Computed values

Within r2SCAN meta-GGA, TaTi5C3 (tantalum titanium carbide) (P31m, No. 157) is found to have an electronic DOS in a window of about ±0.2 eV centered on the Fermi energy of 0.838 states/eV per atom.
intermetallic YScAg4 (C2/m, No. 12) (+1% biaxial strain in the (010) plane) was studied in HSE06 hybrid DFT, where its electronic DOS in a window of about ±0.2 eV centered on the Fermi energy equals 0.346 states/eV per atom, its energy relative to the unstrained structure equals 1.221 meV atom⁻¹ and its average in-plane stress (tensile positive) equals 0.988 GPa.